First-principles data

Compound & Symmetry & Functional & Result \\
\hline
LaZnAs & #194 & HSE06 hybrid DFT & computed band gap 0.00 eV \\
KSbTe$_{2}$ & #160 & PET-MAD-S 1.6 (machine-learned potential) & c$_{44}$ 15.05 GPa; Hill-averaged Poisson ratio 0.278; polycrystalline longitudinal sound velocity 3.015 km/s; polycrystalline transverse sound velocity 1.672 km/s; Θ$_{D}$ (elastic) 167.6 K \\